{"formula": "amorphous InGaZnO4", "case": "O atom (bonded to 1 In and 2 Ga; 2.75 Å from the defect) at an O vacancy holding one H (charge -1; as H on metal; the missing O was bonded to 1 In, 1 Ga and 1 Zn; nearest metals In at 1.6 Å, Ga at 1.7 Å, Zn at 2.5 Å, Zn at 2.7 Å and Ga at 3.7 Å)", "xc": "HSE06 on r2SCAN geometries", "remark": "such values missed their lab check; a learned potential made the glass; metals trap two of the electrons, and in HSE06 such forms are almost never as stable as charge +1", "¹⁷O quadrupolar coupling constant C_Q [MHz]": 5.12}
{"formula": "amorphous In-Ga-Zn oxide (In:Ga:Zn = 2:1:2)", "case": "O atom (bonded to 1 In, 1 Ga and 2 Zn at 1.93 to 2.13 Å), defect-free, quenched sample 2", "xc": "LAK on r2SCAN geometries", "remark": "such values missed their lab check; a learned potential made the glass", "¹⁷O quadrupolar coupling constant C_Q [MHz]": 0.93}
{"formula": "amorphous In-Ga-Zn oxide (In:Ga:Zn = 4:1:1)", "case": "O atom (bonded to 3 In; 3.08 Å from the defect) at interstitial H (charge +1; as a hydroxyl; nearest metals In at 2.7 Å, In at 2.8 Å, In at 2.9 Å, In at 3.0 Å and In at 3.1 Å)", "xc": "LAK on r2SCAN geometries", "remark": "such values missed their lab check; a learned potential made the glass; includes a lasting rearrangement of the glass", "¹⁷O quadrupolar coupling constant C_Q [MHz]": 4.40}
{"formula": "amorphous In-Ga-Zn oxide (In:Ga:Zn = 10:1:1)", "case": "O atom (bonded to 3 In; 3.24 Å from the defect) at interstitial H (charge -1; as H on metal; nearest metals Zn at 1.8 Å, In at 2.0 Å, In at 2.1 Å, Zn at 3.2 Å and In at 3.3 Å)", "xc": "LAK on r2SCAN geometries", "remark": "such values missed their lab check; a learned potential made the glass; usually not the lowest form at this charge", "¹⁷O quadrupolar coupling constant C_Q [MHz]": 5.30}
{"formula": "amorphous InGaO_x (In/Ga = 1/5)", "case": "O atom (bonded to 3 Ga at 1.83 to 1.99 Å), no defects, quench #2", "xc": "r2SCAN with semicore states", "remark": "such values missed their lab check; a learned potential made the glass", "¹⁷O quadrupolar coupling constant C_Q [MHz]": 4.45}
{"formula": "amorphous In-Ga-Zn-O (In:Ga:Zn = 2:1:1)", "case": "O atom (bonded to 2 In and 1 Ga at 1.86 to 2.40 Å), no defects, quench #4", "xc": "r2SCAN with semicore states", "remark": "such values missed their lab check; a learned potential made the glass", "¹⁷O quadrupolar coupling constant C_Q [MHz]": 5.41}
{"formula": "amorphous InZnO_x (In/Zn = 1/1)", "case": "O atom (bonded to 3 In and 2 Zn at 2.16 to 2.40 Å), no defects, quench #4", "xc": "r2SCAN with semicore states", "remark": "such values missed their lab check; a learned potential made the glass; the sign means little, as η is near 1", "¹⁷O quadrupolar coupling constant C_Q [MHz]": -1.72}
{"formula": "amorphous InGaO_x (In/Ga = 3/1)", "case": "O atom (bonded to 2 In and 1 Ga at 1.82 to 2.18 Å), no defects, quench #3", "xc": "HSE06 on r2SCAN geometries", "remark": "such values missed their lab check; a learned potential made the glass", "¹⁷O quadrupolar coupling constant C_Q [MHz]": 4.35}
{"formula": "amorphous In-Ga-Zn-O (In:Ga:Zn = 1:1:2)", "case": "O atom (bonded to 1 In and 2 Ga at 1.87 to 2.03 Å), no defects, quench #4", "xc": "HSE06 on r2SCAN geometries", "remark": "such values missed their lab check; a learned potential made the glass", "¹⁷O quadrupolar coupling constant C_Q [MHz]": 5.81}
{"formula": "amorphous In-Ga-Zn-O (In:Ga:Zn = 4:2:3)", "case": "O atom (bonded to 2 In and 2 Zn; 3.37 Å from the defect) at interstitial H (charge -1; as a hydroxyl; nearest metals Zn at 2.3 Å, Zn at 2.5 Å, Zn at 2.7 Å, In at 2.7 Å and In at 2.8 Å)", "xc": "LAK on r2SCAN geometries", "remark": "such values missed their lab check; a learned potential made the glass; it may ionize in a larger cell; metals trap two of the electrons, and in HSE06 such forms are almost never as stable as charge +1", "¹⁷O quadrupolar coupling constant C_Q [MHz]": 2.70}
{"formula": "amorphous GaZnO_x (Ga/Zn = 1/1)", "case": "O atom (bonded to 2 Ga and 2 Zn; to 2 Ga and 1 Zn without the defect; 2.87 Å from the defect) at an O vacancy holding one H (charge +1; as H on metal; the missing O was bonded to 1 Ga and 3 Zn; nearest metals Zn at 1.7 Å, Zn at 1.8 Å, Zn at 2.6 Å, Ga at 3.2 Å and Ga at 3.2 Å)", "xc": "HSE06 on r2SCAN geometries", "remark": "such values missed their lab check; a learned potential made the glass; includes a lasting rearrangement of the glass", "¹⁷O quadrupolar coupling constant C_Q [MHz]": -4.55}
{"formula": "amorphous In-Ga-Zn-O (In:Ga:Zn = 2:2:1)", "case": "O atom (bonded to 3 Ga and 1 Zn; to 2 Ga and 1 Zn without the defect; 3.12 Å from the defect) at interstitial H (charge -1; as a hydroxyl; nearest metals Ga at 2.3 Å, Ga at 2.8 Å, In at 2.9 Å, Zn at 2.9 Å and In at 3.3 Å)", "xc": "LAK on r2SCAN geometries", "remark": "such values missed their lab check; a learned potential made the glass; metals trap two of the electrons, and in HSE06 such forms are almost never as stable as charge +1; includes a lasting rearrangement of the glass", "¹⁷O quadrupolar coupling constant C_Q [MHz]": 3.67}
{"formula": "amorphous In-Ga-Zn-O (In:Ga:Zn = 1:3:2)", "case": "O atom (neighbours Ga at 1.87 Å (which has 3 O), Ga at 2.00 Å (5 O), Ga at 2.01 Å (5 O), In at 2.42 Å (6 O); 2.38 Å from the defect) at an O vacancy holding one H (charge +1; as H on metal; the missing O was bonded to 3 Ga; nearest metals Ga at 1.7 Å, Ga at 2.0 Å, Ga at 2.2 Å, Ga at 3.5 Å and Ga at 3.5 Å)", "xc": "LAK on r2SCAN geometries", "remark": "such values missed their lab check; a learned potential made the glass", "¹⁷O quadrupolar coupling constant C_Q [MHz]": 3.36, "η_Q": 0.84}
{"formula": "amorphous In-Ga-Zn-O (In:Ga:Zn = 1:1:4)", "case": "O atom (bonded to 1 In, 2 Ga and 1 Zn; 3.71 Å from the defect) at interstitial H (charge +1; as a hydroxyl; nearest metals Zn at 2.3 Å, Ga at 2.5 Å, Zn at 2.5 Å, In at 2.6 Å and Zn at 2.9 Å)", "xc": "HSE06 on r2SCAN geometries", "remark": "such values missed their lab check; a learned potential made the glass; includes a lasting rearrangement of the glass", "¹⁷O quadrupolar coupling constant C_Q [MHz]": 1.59}
{"formula": "amorphous In-Ga-Zn-O (In:Ga:Zn = 2:1:3)", "case": "O atom (bonded to 2 In and 1 Ga; 2.70 Å from the defect) at an O vacancy holding one H (charge +1; as H on metal; the missing O was bonded to 2 In and 2 Zn; nearest metals In at 1.9 Å, Zn at 1.9 Å, In at 2.4 Å, Zn at 2.4 Å and Zn at 3.7 Å)", "xc": "LAK on r2SCAN geometries", "remark": "such values missed their lab check; a learned potential made the glass", "¹⁷O quadrupolar coupling constant C_Q [MHz]": 3.64}
{"formula": "amorphous In-Ga-Zn-O (In:Ga:Zn = 5:1:3)", "case": "O atom (bonded to 2 In, 1 Ga and 1 Zn at 1.89 to 2.42 Å), no defects, quench #4", "xc": "HSE06 on r2SCAN geometries", "remark": "such values missed their lab check; a learned potential made the glass", "¹⁷O quadrupolar coupling constant C_Q [MHz]": 4.02}
{"formula": "amorphous GaZnO_x (Ga/Zn = 1/2)", "case": "O atom (bonded to 2 Ga and 2 Zn; 3.10 Å from the defect) at an O vacancy (charge 0; the missing O was bonded to 2 Ga and 1 Zn; nearest metals Ga at 1.5 Å, Ga at 1.6 Å, Zn at 2.0 Å, Zn at 2.7 Å and Zn at 3.6 Å)", "xc": "DFT-r2SCAN", "remark": "such values missed their lab check; a learned potential made the glass", "¹⁷O quadrupolar coupling constant C_Q [MHz]": 2.41, "η_Q": 0.08}
{"formula": "amorphous In-Ga-Zn-O (In:Ga:Zn = 5:1:6)", "case": "O atom (bonded to 2 In, 1 Ga and 1 Zn; 3.78 Å from the defect) at interstitial H (charge -1; as a hydroxyl; nearest metals Zn at 2.4 Å, Zn at 2.5 Å, In at 2.6 Å, In at 2.6 Å and In at 3.1 Å)", "xc": "DFT-r2SCAN", "remark": "such values missed their lab check; a learned potential made the glass; it may ionize in a larger cell; metals trap two of the electrons, and in HSE06 such forms are almost never as stable as charge +1; includes a lasting rearrangement of the glass", "¹⁷O quadrupolar coupling constant C_Q [MHz]": 3.79, "η_Q": 0.30}
{"formula": "am-In2O3", "case": "O atom (bonded to 4 In at 2.08 to 2.52 Å), no defects, quench #2", "xc": "LAK on r2SCAN geometries", "remark": "such values missed their lab check; a learned potential made the glass", "¹⁷O quadrupolar coupling constant C_Q [MHz]": -3.31}